DFT results

formula	symmetry	case	method	remark	result
Be2Ti3FeC	No. 227	-	PBE	-	enthalpy of formation -0.39 eV per atom
GeSnO4	No. 4	-	PBE	-	electron effective mass m* 0.45 m_e
Ta4C3	R3m	-	PBE	-	a 3.131 Å; c lattice constant 30.77 Å; volumetric mass density 14.49 g cm⁻³; average nearest-neighbour interatomic distance 2.202 Å
In2PAs	No. 6	-	PBEsol	-	relative energy vs. the Pm ordering with 44% heteroatomic pairs -0.429 meV/atom
Nb3W3C5	No. 8	-	SevenNet-l3i5 (machine-learned potential)	-	average volume per atom 11.8 Å³/atom
Hg3Zn3S5Se	No. 156	(0001) biaxial strain, ε = -2%	PBEsol	-	a 3.887 Å; c lattice constant 20.28 Å; volumetric mass density 6.491 g cm⁻³; average nearest-neighbour interatomic distance 2.387 Å; minimum first-shell distance around Se 2.431 Å; first-shell Se bond distance (max.) 2.609 Å
α-LiGaO2	-	-1.2% strain applied along the [11-20] axis	PBEsol	without LO-TO splitting	highest phonon wavenumber at q = 0 (without LO–TO splitting) 569 cm-1
Ga6TeSe3S2	-	sheet	r2SCAN	-	computed band gap Eg 2.44 eV
Si3CGe2	No. 8	(010) biaxial strain, ε = +2%	GFN1-xTB (tight binding)	-	computed band gap Eg 0.00 eV
Ba2CaTi3O9	No. 38	(001) biaxial strain, ε = +1.5%	PBE	-	average volume per atom 13.2 Å³/atom
TaHfC2	P-6m2	-	PET-OMAD-S (machine-learned potential)	without LO-TO splitting	highest phonon wavenumber at q = 0 (without LO–TO splitting) 710 cm-1
InScZnO4	No. 160	-	LDA	-	electron effective mass m* 0.27 m_e
BaCaTi2O6	No. 123	(001) biaxial strain, ε = -0.75%	PET-MAD-S 1.6+D3(BJ) (machine-learned potential)	-	average volume per atom 11.8 Å³/atom
Al2PSb	R3m	+1.6% biaxial strain in the (0001) plane, other dimensions held	PBEsol	-	average nearest-neighbour interatomic distance 2.471 Å; minimum first-shell distance around P 2.383 Å; first-shell P bond distance (max.) 2.500 Å
Co3Cu2	P3m1	+2% biaxial strain in the (0001) plane, other dimensions held	PET-OMat-S (machine-learned potential)	-	strain energy Es 10.96 meV/atom; average in-plane stress (tensile positive) 7.524 GPa
Zn5Se2Te3	No. 160	(10-10) biaxial strain, ε = +1%	PBE	-	average volume per atom 27.5 Å³/atom
Sn2S3Se	No. 6	-	r2SCAN+rVV10	-	directional harmonic mean hole mass ⟨1/mh*⟩⁻¹ 0.698 m_e
InGaO3	R3c	+1.6% biaxial strain in the (11-20) plane, other dimensions held	r2SCAN	-	average nearest-neighbour interatomic distance 1.992 Å; minimum first-shell distance around In 2.130 Å; first-shell In bond distance (max.) 2.268 Å
KAgNiP2	No. 119	-	PBEsol	-	mean density of states in a window of roughly ±0.2 eV centred on EF 0.476 states/eV per atom
TiCrN2	No. 166	-	r2SCAN+rVV10	doubtful	average volume per atom 9.2 Å³/atom
lautite (CuAsS)	-	(001) biaxial strain, ε = +0.75%	PBEsol	-	first-shell S bond distance (max.) 2.285 Å; out-of-plane strain normal to (001) -0.906 %
Nb4AsP3	No. 5	-	LDA	-	mean density of states in a window of roughly ±0.4 eV centred on EF 0.272 states/eV per atom
cuprite-type Ag2O	-	-	SevenNet-0 (machine-learned potential)	-	wavenumber of the lowest-lying optical phonon at the Brillouin zone centre (negative if imaginary) 37.81 cm-1
CsPbI2Br	P4/mmm	-	LDA	-	volumetric mass density 5.078 g cm⁻³; average nearest-neighbour interatomic distance 3.235 Å; a 6.180 Å; c lattice constant 5.769 Å; min. NN distance for Pb 2.885 Å